First-principles data

At the r²SCAN level, Ca2PtSi (P21/m) shows an incompressibility of 56 GPa.
At the GGA-PBEsol level, Ag2SiSe3 (Cm) shows a cell volume per atom of 24.0 Å³ per atom.
At the r²SCAN level, Ga2Sn2Bi (I4/mmm) shows an electronic DOS in a window of about ±0.4 eV centered on the Fermi energy of 0.521 states/eV per atom.
According to MACE-MPA-0 (machine-learned potential), the (001) surface of Pb2SO4F2 (C2/c) (12.3 Å film) has a specific surface energy of 0.25 J m-2.
According to GGA-PBEsol, a neutral zinc vacancy defect (next to 2 Pd and 8 Zn) in ZrPdZn11 (P-1) (26-atom supercell, elemental reference states) has an E_f of 1.04 eV.
At the GGA-PBEsol level, BaSr3Se3Te (Pmmm) shows a formation enthalpy of -1.97 eV/atom.
According to mBEEF, a neutral Cs vacancy in CsTaP2O8 (C2/m) (48-atom cell) has a calculated largest spacing between adjacent energy levels near the Fermi level of 3.709 eV and a calculated energy gap between occupied and unoccupied states of 0.000 eV.
At the r²SCAN level, manganese substituting for iron in MgHfFe4 (F-43m) (on 1 of 16 sublattice sites) shows an electronic DOS in a window of about ±0.4 eV centered on the Fermi energy of 0.770 states/eV per atom, a spin polarisation near the Fermi level of -46.92 %, a cell spin magnetic moment of 34.63 μB and a largest on-site spin moment of 3.279 μB.
According to SevenNet-l3i5 (machine-learned potential), RuCo6 (R-3) (remark: without LO-TO splitting) has a highest phonon wavenumber at q = 0 (without LO–TO splitting) of 277 cm⁻¹.
According to r²SCAN, a neutral arsenic vacancy defect (site 8 of 8) in ordered In0.125Ga0.875As (Pm) (32-atom supercell, elemental reference states) has an E_f of 3.60 eV.
At the PET-OMat-S (machine-learned potential) level, In4HgSe3 (Pmn21) shows an arithmetic mean of the Voigt and Reuss shear moduli of 4.95 GPa, a VRH-averaged elastic modulus E of 13.92 GPa, an isotropic Poisson ratio (VRH) of 0.407, a longitudinal wave speed cL in a polycrystal of 2.426 km s⁻¹, a polycrystalline shear wave velocity of 0.961 km s⁻¹ and a θD from elastic constants of 99.36 K.
According to r²SCAN, a neutral antimony vacancy defect (site 1 of 5) in In2Ga8P5Sb5 (Cm) (40-atom supercell, elemental reference states) (remark: doubtful) has an E_f of 2.48 eV.